r2SCAN meta-GGA run on Cs2CaCu2S4 (C2/m, no. 12) finished: electronic density of states near the Fermi level (within about 0.2 eV) = 0.742 states/eV per atom, Voigt–Reuss–Hill shear modulus = 17.70 GPa, aggregate Young's modulus Y (VRH) = 44.62 GPa, ν (Hill average) = 0.260, speed of sound (longitudinal, polycrystalline) = 3.684 km s⁻¹, isotropic aggregate VS = 2.097 km s⁻¹
AM05 run on SrAlB2O6 (R-3, no. 148) finished: electronic density of states near the Fermi level (within about 0.2 eV) = 0.968 states/eV per atom
DFT-LDA run on Sr3PtAl2InSn2 (Amm2) finished: electronic density of states near the Fermi level (within about 0.2 eV) = 0.426 states/eV per atom
vdW-DF2 run on Fe2IrAl3 (P4/mmm, no. 123) finished: electronic density of states near the Fermi level (within about 0.2 eV) = 0.686 states/eV per atom, spin polarisation near the Fermi level = -63.95 %, largest atomic spin magnetic moment = 0.587 μ_B
rSCAN run on Pd7PbP2 (I4/mmm, no. 139), (001) biaxial strain, ε = -2.4% (remark: doubtful) finished: electronic density of states near the Fermi level (within about 0.2 eV) = 0.395 states/eV per atom
LAK run on Ru2NiSnSi2 (P4/mmm, no. 123), at the lattice parameters of Ru2NiGeSi2 finished: electronic density of states near the Fermi level (within about 0.2 eV) = 0.326 states/eV per atom
DFT (PBEsol) run on NiAs-type BeTe (P63/mmc) finished: electronic density of states near the Fermi level (within about 0.2 eV) = 0.167 states/eV per atom, average band velocity magnitude at EF = 5.656 10⁵ m/s
mBEEF run on VCo4Ga3 (I4/mmm, no. 139) finished: electronic density of states near the Fermi level (within about 0.2 eV) = 0.315 states/eV per atom, spin polarisation near the Fermi level = 20.63 %, largest atomic spin magnetic moment = 0.816 μ_B
r2SCAN+SOC run on Sc3Rh2Pt (P4/mmm, no. 123) (remark: doubtful) finished: electronic density of states near the Fermi level (within about 0.2 eV) = 0.427 states/eV per atom
BEEF-vdW run on Cu6Sn (R-3m), on the lattice of Cu6Ge finished: electronic density of states near the Fermi level (within about 0.2 eV) = 0.282 states/eV per atom
r2SCAN meta-GGA run on Al3S4 (P-43m, no. 215) finished: electronic density of states near the Fermi level (within about 0.2 eV) = 0.326 states/eV per atom, ΔE relative to C2/m = 14.33 meV per atom
DFT (PBEsol) run on Zr4O2SbS (P-6m2, no. 187), shear strain of +0.75% between the [0001] and [1-100] directions finished: electronic density of states near the Fermi level (within about 0.2 eV) = 0.488 states/eV per atom, ΔE vs. the undeformed cell = 0.231 meV per atom, shearing stress (τ) = 0.646 GPa
r2SCAN meta-GGA run on Ga8Pb (I4/mmm, no. 139), at the lattice parameters of Al8Pb finished: electronic density of states near the Fermi level (within about 0.2 eV) = 0.363 states/eV per atom
SOGGA run on TaIr5 (C2/m, no. 12) finished: electronic density of states near the Fermi level (within about 0.2 eV) = 0.858 states/eV per atom
DFT-LDA run on Ti3MoSi4 (Pm, no. 6), (001) biaxial strain, ε = -1.5% finished: electronic density of states near the Fermi level (within about 0.2 eV) = 0.582 states/eV per atom
MS-B86bl run on Ti4RuRh (P4/mmm) (remark: doubtful: the cell isn't fully relaxed) finished: electronic density of states near the Fermi level (within about 0.2 eV) = 0.735 states/eV per atom